DFT results

When a Gd atom occupying a Zn lattice site in indium gallium zinc oxide [R3m] (ordered approximant, net defect charge +1 e) is calculated with r²SCAN + T-matrix (remark: not checked against measurements; the defect's scattering is probably a little low; a charged defect's resonance can depend on the cell's size; the real, disordered material conducts heat much less well), the lowest phonon scattering resonance frequency (sharp or broad) from phase-shift analysis is 2.1 THz.
We ran r²SCAN + T-matrix on a W atom occupying a B lattice site in c-boron nitride (q = +1, 2 unpaired spins) (remark: not checked against measurements; the defect's scattering is probably a little low; a charged defect's resonance can depend on the cell's size; leaves out scattering by the defect's spin or reorientation) and found that its lowest phonon scattering resonance frequency (sharp or broad) from phase-shift analysis is 3.7 THz.
When a Ni atom occupying an In lattice site in bixbyite indium oxide (site In (S6), q = -1, 2 unpaired spins) is calculated with PBEsol (partly with r²SCAN force constants) + T-matrix (remark: not checked against measurements; the defect's scattering is probably a little low; a charged defect's resonance can depend on the cell's size; leaves out scattering by the defect's spin or reorientation), the lowest phonon scattering resonance frequency (sharp or broad) from phase-shift analysis is 4.6 THz.
When a Ta atom occupying a C lattice site in 4H-silicon carbide [P63mc] (4H polytype, Ta displaced from the quasi-cubic C site, q = +1) is calculated with HSE06 (partly with r²SCAN force constants) + T-matrix (remark: not checked against measurements; the defect's scattering is probably a little low; a charged defect's resonance can depend on the cell's size; from a small supercell, whose images affect the defect strongly), the lowest phonon scattering resonance frequency (sharp or broad) from phase-shift analysis is 3.5 THz.